First-principles data

Q: What does r2SCAN give for nickel impurity at the CSL Σ3 (111)[1-10] symmetric tilt boundary in face-centred cubic copper (energetically preferred site, 0.66 nm² of boundary area per solute atom)?
A: The distance from the Ni solute to the nearest Cu atom is 2.51 Å, the Bader partial charge of the Ni impurity atom is -0.08 e and the Voronoi volume of the Ni solute is 11.3 Å^3.